Simulation summary

Within r²SCAN, the (10-10) surface of Na2BaMg(PO4)2 [P-3] (ending in O over NaPO) is found to have a surface formation energy of 1.06 J/m^2.
Within r2SCAN+rVV10 with HSE06 band edges, a cadmium-on-selenium antisite defect in tetragonal MgCdSe2 [P-4m2] (remark: further charges may be stable) is found to have a transition level ε(2+/+) measured from the VBM of 1.63 eV, a transition level ε(2+/+) measured down from the CBM of 0.86 eV, a transition level ε(+/0) measured from the VBM of 1.88 eV and a transition level ε(+/0) measured down from the CBM of 0.61 eV.
Within HSE06, a chlorine-for-oxygen substitution in monoclinic CsOH·3H2O [P2_1/c] (site 4e at 0.0 0.71 0.1) is found to have a transition level ε(+/-) measured from the VBM of 4.40 eV and a transition level ε(+/-) measured down from the CBM of 2.11 eV.
A nitrogen-on-zinc antisite defect in orthorhombic Zn2TaN3 [Cmc2_1] was studied in HSE06 (remark: further charges may be stable), where its transition level ε(2-/3-) measured from the VBM equals 3.44 eV and its transition level ε(2-/3-) measured down from the CBM equals 0.05 eV.